Q: What does r²SCAN give for Sr2Pd3AuSn4 (space group P-4m2)?
A: The L* value is 83, the a* is -1, the yellowness (b*) is 13 and the C* is 13.

Task: estimate the r²SCAN result for ZrCuGa (space group P63/mmc).
Answer: L* value 71, a* 3, yellowness (b*) 3 and C* 5